Computed values

Compound & Symmetry & Method & Result \\
\hline
monoclinic C2H8Cl3MnN & P21/c & r²SCAN+rVV10 & average volume of nitrogen atoms by Bader partitioning 10.4 Å³; average volume of hydrogen atoms by Bader partitioning 5.5 Å³; average volume of manganese atoms by Bader partitioning 11.2 Å³; average volume of carbon atoms by Bader partitioning 9.5 Å³; average volume of chlorine atoms by Bader partitioning 30.0 Å³ \\
rhombohedral Co3La2Sn & R-3m & r2SCAN & average volume of lanthanum atoms by Bader partitioning 21.6 Å³; average volume of cobalt atoms by Bader partitioning 17.5 Å³; average volume of tin atoms by Bader partitioning 24.7 Å³ \\
HgPuBr6 & C2/m & r²SCAN+rVV10 & average volume of mercury atoms by Bader partitioning 21.1 Å³; average volume of plutonium atoms by Bader partitioning 19.2 Å³; average volume of bromine atoms by Bader partitioning 36.5 Å³ \\
Ca3(AsO4)2 & R-3m & r2SCAN & average volume of calcium atoms by Bader partitioning 12.0 Å³; average volume of arsenic atoms by Bader partitioning 7.2 Å³; average volume of oxygen atoms by Bader partitioning 14.1 Å³ \\
orthorhombic As3Ba3In & Cmce & r²SCAN+rVV10 & average volume of barium atoms by Bader partitioning 30.3 Å³; average volume of indium atoms by Bader partitioning 20.5 Å³; average volume of arsenic atoms by Bader partitioning 42.7 Å³ \\
monoclinic AuF6Pd2 & C2/m & r²SCAN+rVV10 & average volume of palladium atoms by Bader partitioning 16.1 Å³; average volume of gold atoms by Bader partitioning 18.1 Å³; average volume of fluorine atoms by Bader partitioning 13.1 Å³ \\
tetragonal MoPt12Rh3 & P4/mmm & r2SCAN & average volume of molybdenum atoms by Bader partitioning 12.0 Å³; average volume of rhodium atoms by Bader partitioning 13.6 Å³; average volume of platinum atoms by Bader partitioning 15.6 Å³ \\
AlB2-type lutetium diboride & - & r2SCAN & average volume of lutetium atoms by Bader partitioning 12.4 Å³; average volume of boron atoms by Bader partitioning 10.5 Å³ \\
orthorhombic InSn3Sr4 & Pmm2 & r2SCAN & average volume of strontium atoms by Bader partitioning 22.9 Å³; average volume of indium atoms by Bader partitioning 46.4 Å³; average volume of tin atoms by Bader partitioning 48.0 Å³ \\
monoclinic disilver carbonate & C2/c & r2SCAN & average volume of silver atoms by Bader partitioning 18.2 Å³; average volume of carbon atoms by Bader partitioning 3.0 Å³; average volume of oxygen atoms by Bader partitioning 12.7 Å³ \\
triclinic BiNa5O14P4 & P-1 & r2SCAN & average volume of sodium atoms by Bader partitioning 8.8 Å³; average volume of bismuth atoms by Bader partitioning 17.8 Å³; average volume of phosphorus atoms by Bader partitioning 2.9 Å³; average volume of oxygen atoms by Bader partitioning 16.4 Å³ \\
Ti2Co2Pt2ZnAl & P-4m2 & r2SCAN & average volume of titanium atoms by Bader partitioning 9.1 Å³; average volume of cobalt atoms by Bader partitioning 13.9 Å³; average volume of platinum atoms by Bader partitioning 23.6 Å³; average volume of zinc atoms by Bader partitioning 11.6 Å³; average volume of aluminum atoms by Bader partitioning 5.9 Å³ \\
PtAg3 & P-6m2 & r2SCAN & average volume of platinum atoms by Bader partitioning 17.8 Å³; average volume of silver atoms by Bader partitioning 16.1 Å³ \\
monoclinic Fe2IrNi2 & C2/m & r2SCAN & average volume of iron atoms by Bader partitioning 10.3 Å³; average volume of nickel atoms by Bader partitioning 11.1 Å³; average volume of iridium atoms by Bader partitioning 17.6 Å³ \\
Ag3AmS3 & R-3 & r2SCAN & average volume of silver atoms by Bader partitioning 19.9 Å³; average volume of americium atoms by Bader partitioning 19.9 Å³; average volume of sulfur atoms by Bader partitioning 24.5 Å³ \\
tetragonal MgO6Ru2 & P42/mnm & r2SCAN & average volume of magnesium atoms by Bader partitioning 4.6 Å³; average volume of ruthenium atoms by Bader partitioning 9.8 Å³; average volume of oxygen atoms by Bader partitioning 11.9 Å³ \\
triclinic C9H9ClN4O & P-1 & r²SCAN+rVV10 & average volume of carbon atoms by Bader partitioning 9.1 Å³; average volume of hydrogen atoms by Bader partitioning 5.5 Å³; average volume of oxygen atoms by Bader partitioning 17.1 Å³; average volume of nitrogen atoms by Bader partitioning 12.3 Å³; average volume of chlorine atoms by Bader partitioning 31.1 Å³ \\
monoclinic Bi2Mg8Rh & C2/m & r2SCAN & average volume of magnesium atoms by Bader partitioning 9.2 Å³; average volume of rhodium atoms by Bader partitioning 68.0 Å³; average volume of bismuth atoms by Bader partitioning 55.8 Å³ \\
monoclinic Co5(HPO4)2(PO4)2·4H2O & C2/c & r²SCAN+U & average volume of cobalt atoms by Bader partitioning 9.6 Å³; average volume of hydrogen atoms by Bader partitioning 1.4 Å³; average volume of phosphorus atoms by Bader partitioning 2.8 Å³; average volume of oxygen atoms by Bader partitioning 14.1 Å³ \\
monoclinic C19H15N3OS & P21 & r²SCAN+rVV10 & average volume of carbon atoms by Bader partitioning 10.5 Å³; average volume of hydrogen atoms by Bader partitioning 6.3 Å³; average volume of oxygen atoms by Bader partitioning 17.2 Å³; average volume of nitrogen atoms by Bader partitioning 15.9 Å³; average volume of sulfur atoms by Bader partitioning 26.5 Å³ \\
tetragonal AlCr4Si & P4/mmm & r2SCAN & average volume of chromium atoms by Bader partitioning 12.5 Å³; average volume of aluminum atoms by Bader partitioning 11.2 Å³; average volume of silicon atoms by Bader partitioning 14.2 Å³ \\
monoclinic Cl8Pb2Pu & C2/m & r²SCAN+rVV10 & average volume of lead atoms by Bader partitioning 23.5 Å³; average volume of plutonium atoms by Bader partitioning 18.1 Å³; average volume of chlorine atoms by Bader partitioning 31.4 Å³ \\
TlLa7Cl12 & R-3 & r²SCAN+rVV10 & average volume of lanthanum atoms by Bader partitioning 23.9 Å³; average volume of thallium atoms by Bader partitioning 38.9 Å³; average volume of chlorine atoms by Bader partitioning 33.2 Å³ \\
Li2Ti6O13 & C2/m & r2SCAN & average volume of lithium atoms by Bader partitioning 3.7 Å³; average volume of titanium atoms by Bader partitioning 7.1 Å³; average volume of oxygen atoms by Bader partitioning 15.3 Å³ \\